{"compound": "InCrO4Cl", "space_group": "C2/m", "method": "r2SCAN meta-GGA", "mean atoms-in-molecules (AIM) charge on In [e]": 2.01, "mean atoms-in-molecules (AIM) charge on Cr [e]": 2.24, "mean atoms-in-molecules (AIM) charge on Cl [e]": -0.57, "mean atoms-in-molecules (AIM) charge on O [e]": -0.92}
{"compound": "Nb2NiS6", "space_group": "C2/m", "method": "r2SCAN+rVV10", "mean atoms-in-molecules (AIM) charge on Ni [e]": 0.50, "mean atoms-in-molecules (AIM) charge on Nb [e]": 1.94, "mean atoms-in-molecules (AIM) charge on S [e]": -0.73}